{"formula": "ZrLi₂F₆", "sg": "P3̄1m", "case": "(112̄0) slab, 10.0 Å thick film", "xc": "HSE06", "valence band maximum below the vacuum level [eV]": 9.74}